According to transition-state theory on r²SCAN+rVV10, the reaction Si-O + HF → Si-F + H-O of one molecule with one Si-O bond in amorphous SiOCN with 11 at.% H (Si40O40N18C10H14 model) (at one 1.65 Å bond picked for a low transition state, with the attacked Si bonded to 1 O, 2 N and 1 C, and the leaving O to 2 Si at an angle of 121° to the bond) (remark: not checked against measurements; the glass is a bond-switching model; the highest of 2 saddles; no tunnelling or back reaction) has a log10 of the prefactor in s⁻¹ (including the zero-point term, 25 °C) of 13.1, a log10 of the rate constant in s⁻¹ (once the molecule is beside the bond, 400 °C) of 6.9, a log10 of the rate per bond in s⁻¹ (in equilibrium with the gas at 1 bar, 400 °C) of 4.8, a log10 of the prefactor in s⁻¹ (including the zero-point term, 400 °C) of 12.3, a log10 of the rate constant in s⁻¹ (once the molecule is beside the bond, 900 °C) of 9.0 and a log10 of the rate per bond in s⁻¹ (in equilibrium with the gas at 1 bar, 900 °C) of 5.1.